Crystal	Space group	Theory	Enthalpy of formation [eV per atom]
Sr-Rh-Pt-Sn compound SrRhPtSn<sub>2</sub>	P4/nmm	r²SCAN	-0.8
Ba-Mg-Ga-Sn compound BaMgGa<sub>2</sub>Sn<sub>2</sub>	P-3m1	r²SCAN	-0.4
FeTeS	Pmn2<sub>1</sub>	r²SCAN	-0.2
Li2NiPdH6	Fm-3m	r²SCAN	-0.3